Computed values

## hexagonal-diamond Ge, +2.4% shear deformation between [11-20] and [0001]
DFT (PBEsol) results
lowest zone-center optical phonon frequency (negative if imaginary): 48.57 cm^-1

## ZnHgCdS3 [P3m1], ε_biax = -1.2% in the (0001) plane
SevenNet-0 (machine-learned potential) results
remark: without LO-TO splitting
highest optical phonon frequency at Γ: 302 cm^-1

## CaPbV2O6 [Amm2]
PBE+U results
net magnetic moment μ: 0.0 μ_B/atom

## NiCrB8 [C2/m]
DFT (PBEsol) results
mass per unit volume: 4.377 g/cm³
⟨dNN⟩: 1.790 Å
lattice parameter a: 7.222 Å
b: 2.960 Å
lattice constant c: 7.055 Å
β (conventional cell): 97.30 °

## NbTiPb2O6 [P4/mmm], under uniaxial strain of -3% in the [110] direction
PW91 results
average volume per atom: 13 A^3/atom

## ZrSi2GeO8 [P-1]
MACE-MPA-0 (machine-learned potential) results
formation enthalpy: -2.6 eV/atom

## Hf2CaSr2O7 [I4mm]
DFT (PBE) results
electron effective mass m*: 0.52 m_e

## InSe, sheet, +1% biaxial strain in its plane
DFT-LDA results
electron effective mass m*: 0.16 m_e